Compound  Case  Functional  Result
GeO₂ cluster model Ge(OH)₃-OGe(OH)₃ in the intermediate state of its Ge–O bond-breaking reaction with OH⁻ in water  4 further explicit waters, etchant at 1 mol/L, associative path; at this point: adduct  B3LYP-D4/C-PCM  interatomic distance r(Ge-O) for the bond to the departing group 1.906 Å
TS3 of aqueous Ge-O bond cleavage in Ge(OH)-OGeOH (a GeO cluster model) by HF with H₃O⁺  3 further explicit waters, etchant at 1 mol/L, its parts already together, associative path; at this point: H transfer  B3LYP-D4/C-PCM  interatomic distance r(Ge-O) for the bond to the departing group 1.933 Å; unsigned wavenumber of the imaginary mode 652 cm-1